Calculated properties

Rh(111) on a ZnO(10−10) substrate
functional: r²SCAN+rVV10
remark: this method failed a lab check: a work of adhesion's change between two substrates
interfacial cleavage energy: 1.86 J/m²
Wad (capped at 2γ_metal): 1.86 J/m²
contact angle (CA): 108 °

Ir(111) on a La2SiO5(100) substrate
functional: r²SCAN+rVV10
remark: this method failed a lab check: a work of adhesion's change between two substrates
interfacial cleavage energy: 1.05 J/m²
Wad (capped at 2γ_metal): 1.05 J/m²
contact angle (CA): 130 °